With PBE0-D3(BJ)//ωB97X-D3(BJ), we obtain for the gas-phase dissociative electron attachment e⁻ + Sn(NEtMe)4 → Sn(NEtMe)3 + NEtMe⁻ (remark: not checked against measurements) a thermochemical threshold energy at 0 K of 1.71 eV. Calculations on C at the coincidence heterointerface of Rh(111) on Si-terminated 3C-SiC(111) (one solute atom per 0.75 nm², matched at 4:3 surface cells, rotated by 30°, SiC strained by 0.7% and 0.7%) with r2SCAN meta-GGA (remark: not checked against measurements; an idealized interface, with no sites tried inside the SiC; the conductor would break within itself first) yield a free-surface segregation energy from an interstitial site in bulk Rh (negative if bound) (solute on the Rh fracture surface) of -0.75 eV. With rev-vdW-DF2, we obtain for the sublimation Sn2F4(s) → Sn2F4(g) (molecules joined by long bonds, space group C2/c, 4 formula units per primitive cell) (remark: this method missed its lab check on differences between like compounds) a change in zero-point energy on sublimation of 0.3 kJ/mol. Calculations on the reaction HfCl4 → HfCl3* + Cl* (dissociative adsorption) on bare Cu2O(111) (1.24 nm² cell) with transition-state theory on HSE06-D3(BJ)//r2SCAN+rVV10 (remark: r2SCAN+rVV10 missed its lab check on barriers; the reference surface relaxed to a lower form) yield a log10 of the rate constant of crossing the barrier in s⁻¹ (from the adsorbed state, 100 °C) of 7.2, a log10 of the rate constant of crossing the barrier in s⁻¹ (from the adsorbed state, 200 °C) of 8.5, a log10 of the rate constant of crossing the barrier in s⁻¹ (from the adsorbed state, 300 °C) of 9.4 and a log10 of the rate constant of crossing the barrier in s⁻¹ (from the adsorbed state, 400 °C) of 10.0. Calculations on an O atom (bonded to 2 In and 1 Ga; 3.59 Å from the defect) at an O vacancy holding two H (charge 0; as two H on metals; the missing O was bonded to 2 In and 1 Zn; nearest metals In at 2.0 Å, In at 2.4 Å, Zn at 3.2 Å, Ga at 3.3 Å and Ga at 3.6 Å) in glassy InGaZnO₄ with r2SCAN meta-GGA (remark: not checked against measurements; a learned potential made the glass; with the core hole its sign may differ) yield an initial-state O 1s binding-energy shift (relative to its element's mean in the defect-free film) of -0.55 eV and an initial-state O 1s binding-energy shift (relative to the same atom without the defect) of 0.09 eV. With harmonic transition-state theory on rev-vdW-DF2, we obtain for the reaction Ru(EtCp)2* → Ru(EtCp)* + (EtCp)* on Ru(0001) precovered with 10.1 H per nm² (1.59 nm² cell) (remark: this method missed its lab check on clean surfaces' barriers; the search may have missed a lower arrangement of the layer; any barrier to entering the layer is left out; DFT didn't follow the whole path; may be too fast, as any rise to the separated fragments isn't counted) a log10 of the reaction probability per collision from the gas (300 °C, if the layer doesn't block it) of -6.0. With ωB97M-V/SMD//B3LYP-D4 with 12 explicit outer waters and a learned potential's vibrations, we obtain for the aqueous conversion of [CrF(H2O)5]⁺ (octahedral, quintet) to [CrF(H2O)4]⁺ (square pyramidal, quintet) (balanced by liquid water) (remark: not checked against measurements; unsure by about 10 kJ/mol) a standard Gibbs energy change at 25 °C of 8.0 kJ/mol. Calculations on the reaction CO2* → CO* + O* on Rh(111) with RPBE//rev-vdW-DF2 (remark: the reactant is unbound in this method, so this means little) yield an activation barrier from the adsorbed reactant of 0.98 eV. Calculations on SiHF₃* → SiF₃* + H* on Ir(211) with rev-vdW-DF2 (remark: it probably has a faster way to split; DFT didn't follow the whole path) yield a Si-H distance in the transition state (breaking bond) of 1.48 Å, a magnitude of the transition state's imaginary frequency (rigid slab) of 115 cm-1, a net Bader charge on the adsorbate in the transition state of -0.18 e and a zero-point correction to the forward barrier of -0.03 eV. With harmonic transition-state theory on r2SCAN+rVV10//rev-vdW-DF2, we obtain for Br loss from SiBr₂* to give SiBr* and Br* on the Si-terminated (111) facet of C54-type TiSi₂ already carrying 17.6 Si adatoms per nm² (1.36 nm² cell) (remark: the same calculation in rev-vdW-DF2 missed its lab check on clean surfaces' barriers; the layer has a lower arrangement that the search missed; the barrier may be far too high, as the path may not begin at the reactant's lowest pose; the surface itself rearranges; the layer rearranges into a lower form than its reference; the search may have missed a lower arrangement of the layer) a log10 of the reaction probability per collision from the gas (300 °C) of 0.0. With PBEsol ΔSCF on r2SCAN geometries, we obtain for a Zr atom (bonded to 8 O at 2.07 to 2.50 Å; 4.0 Å from the defect's centre; 3.1 Å into the monoclinic ZrO2(010) from the electrode's outer plane) at C on O's site (0.8 Å outside the electrode's outer plane) in a stack of monoclinic ZrO2(010) between TiN(001) electrodes with 5.5 more O per nm² (remark: atoms' shifts narrowly missed their lab check; one small model of the interface; includes a wider rearrangement of the stack; atoms move off their sites; a final state screened by an electron from the metal, up to 1 eV under the poorly screened one; the oxide's binding energies are probably too high) a difference of the Zr 3d binding energy from that of gaseous ZrF4 (the solid's counted from the Fermi level, and the gas's from the vacuum level) of -8.81 eV. With r2SCAN meta-GGA, we obtain for a Zn atom (bonded to 4 O; 2.42 Å from the defect) at interstitial H (charge +1; as a hydroxyl; nearest metals Zn at 2.4 Å, Zn at 2.5 Å, Zn at 2.7 Å, Ga at 3.1 Å and Ga at 3.1 Å) in amorphous In-Ga-Zn-O (In:Ga:Zn = 1:2:1) (remark: such values missed their lab check; a learned potential made the glass) a quadrupole coupling C_Q of ⁶⁷Zn of -24.1 MHz and a field-gradient asymmetry η of 0.46.